First-principles data

1. La2Ni2Ag (space group Immm), (010) surface, no spin: r2SCAN+rVV10 work function 3.57 eV
2. Pt2B (space group P63/mmc), (10-10) surface: r²SCAN work function 5.43 eV
3. DyNi2P2 (space group I4/mmm), (102) surface, no spin: r²SCAN work function 4.27 eV
4. MgOSc3 (space group Pm-3m, no. 221), (221) facet: r²SCAN work function 3.61 eV
5. GaN2Ti3 (space group P6_3/mmc, no. 194), (10-10) facet: r²SCAN work function 3.56 eV
6. Al2LiRh (space group Fm-3m, no. 225), (110) facet: r2SCAN+rVV10 work function 4.20 eV
7. Sc5Te3 (space group Pnma), (011) surface: r²SCAN work function 3.42 eV
8. C2Nb4P (space group Cmcm, no. 63), (023) facet: r²SCAN work function 3.77 eV
9. Be5Co3 (space group Cmmm, no. 65), (310) facet, spin-restricted: r²SCAN work function 4.46 eV
10. beta-niobium hemicarbide, (11-21) facet: r²SCAN work function 4.30 eV
11. CuPt2Sn4 (space group R-3m, no. 166), (0001) facet: r2SCAN+rVV10 work function 4.43 eV
12. AsOV3 (space group Cmcm, no. 63), (100) facet: r²SCAN work function 3.23 eV
13. CSi3Ti5 (space group P6_3/mcm, no. 193), (0001) facet: r²SCAN work function 3.22 eV
14. Mg6Ni (space group P-1, no. 2), (100) facet, spin-restricted: r²SCAN work function 3.58 eV
15. Nd3GaC3 (space group Pmma), (210) surface: r2SCAN+D4 work function 2.63 eV
16. Mo4Si3V (space group I4/mcm, no. 140), (112) facet: r²SCAN work function 4.25 eV